Computed values

compound & functional & remark & per-path rate constant for adatom exchange with a surface atom at 25 °C [s⁻¹] & per-path rate constant for adatom exchange with a surface atom at 100 °C [s⁻¹] & per-path rate constant for adatom exchange with a surface atom at 250 °C [s⁻¹] & per-path rate constant for adatom exchange with a surface atom at 400 °C [s⁻¹] \\
\hline
isolated Mn(ads) on biaxially strained Au(111) (ε = −1.5%, compressive) & transition-state theory on r2SCAN+rVV10 & not checked against measurements; the prefactor is assumed, and may be tenfold off & 37 & 5400 & 1.6e+06 & 3.8e+07 \\
a single Co adatom on Cu(110) under 1.5% of biaxial compression & transition-state theory on PBEsol with r2SCAN+rVV10's prefactor & not checked against measurements; the prefactor is assumed, and may be tenfold off & 1e+07 & 1.3e+08 & 2.3e+09 & 1.1e+10 \\